| Compound | Space group | Functional | Remark | Highest optical phonon frequency at Γ [cm-1] |
|---|---|---|---|---|
| AsGaInSb | P-4m2 | DFT-PBEsol | without LO-TO splitting | 234 |